Compound; Space group; System; Theory; Result
AgPb11Sn4Te16; I4/mmm; -; DFT (PBEsol); K_0 45 GPa
ScGeSe3; Cmc21; (010) surface; r2SCAN+D4; specific surface energy 0.1 J/m2